We ran DFT-r2SCAN on Sc2Zr6SO [Fm-3m, #225] and found that its cell parameter a is 9.438 angstrom, its crystallographic density Dx is 5.414 g cm⁻³ and its mean NN distance is 2.474 angstrom.

When intermetallic TiCo7 [P-6m2, #187] is calculated with DFT-PBEsol (remark: doubtful), the cell parameter a is 4.976 angstrom, the cell length c is 4.016 angstrom, the crystallographic density Dx is 8.876 g cm⁻³, the mean NN distance is 2.441 angstrom, the minimum first-shell distance around Co is 2.401 angstrom and the longest Co bond length in the first coordination shell is 2.575 angstrom.

We ran PBE+U on scandium cobalt niobium oxide (ScCo2NbO6) [R3, #146] and found that its cell parameter a is 5.259 angstrom and its cell length c is 14.29 angstrom.

We ran DFT-HSE06 on scandium sulfide (Sc2S3) [Fddd, #70] (uniaxial [001] strain of -1.6%) and found that its cell parameter a is 7.462 angstrom, its lattice parameter b is 10.43 angstrom, its cell length c is 21.73 angstrom, its crystallographic density Dx is 2.923 g cm⁻³, its mean NN distance is 2.554 angstrom and its minimum first-shell distance around Sc is 2.551 angstrom. In the lab, unstrained Sc2S3 (Fddd) shows a density of 2.91 g/cm³.